Simulation summary

## bare Cu(111) surface, surface Cu atom (bonded to 9 Cu, and to C of the adsorbate; 0.2 Å above the adsorbate-free surface's top heavy atom; one of 2 alike) beside intact adsorbed MgCp2, adsorbate coverage of 1.14 per nm²
PBEsol ΔSCF on r²SCAN+rVV10 geometries results
remark: its lab check passed, but had no case like this; partly dissociated, with a bond stretched by over 18%; at best metastable, as a reacted form is lower
core-level Cu 2p3/2 binding energy (from the Fermi level, calibrated to one measured line): 932.57 eV
core-level Cu 2p3/2 binding-energy shift (relative to the substrate's own line): -0.24 eV